First-principles data

Crystal  Case  Functional  Remark  log10(k_1/s⁻¹), forward step, T = 200 °C  log10(k_1/s⁻¹), forward step, T = 300 °C  log10(k_1/s⁻¹), forward step, T = 400 °C
reaction SiH3Cl* → SiH3* + Cl* on Si-terminated tetragonal WSi2(112) precovered with 9.6 CO per nm²  1.24 nm² surface supercell  harmonic transition-state theory on RPBE//rev-vdW-DF2  the surface itself rearranges; the layer rearranges into a lower form than its reference; an adsorbed state may be short-lived; the layer has a lower arrangement that the search missed; counts from the reactant's rearranged layer; the top may be too high, as its layer is in a higher form than the reactant's; the search may have missed a lower arrangement of the layer; may include a further rebuilding of the surface; the layer is metastable; the reactant is unbound in this method, so this means little  -10.0  -6.2  -3.6